With SevenNet-l3i5 (machine-learned potential), we obtain for Au4Li in R-3m (under biaxial strain of -1.5% in the (0001) plane, other dimensions fixed) a strain energy per atom of 7.599 meV/atom and a mean in-plane stress σ_∥ (positive = tensile) of -4.958 GPa.
With PBE, we obtain for AgAl4Cu11 in P-4m2 (under biaxial strain of +1.5% in the (001) plane, other dimensions fixed) (remark: doubtful) a strain energy per atom of 4.793 meV/atom.